the gas-phase dissociative electron attachment e⁻ + AlMe2(OH) → AlMe(OH)⁻ + CH3 was studied in B2GP-PLYP-D3(BJ)//ωB97X-D3(BJ) (remark: not checked against measurements), where its thermochemical threshold E$_{th}$(0 K) equals 2.48 eV.
A substitutional In impurity at the Hf site in monoclinic HfO$_2$ (charge state -1, free-carrier scattering neglected, defect concentration 1 × 10²⁰ cm⁻³, directionally averaged) was studied in PBEsol (partly with r2SCAN force constants) + T-matrix and Boltzmann transport (remark: the same calculation in r2SCAN missed its lab check on dopants that give free carriers; the defect's scattering is probably a little low; the host's anharmonic force constants fit less well than usual), where its suppression of the phonon thermal conductivity at 300 K equals 5.3 % and its Δ(1/κ) at 300 K equals 4.2 m K/kW.